w-BN (space group P63mc) by r²SCAN+rVV10 (remark: or more) => electrons' least distance to the next band, among the states near their edge 5.00 eV, electrons' distance to the next band at their edge 5.00 eV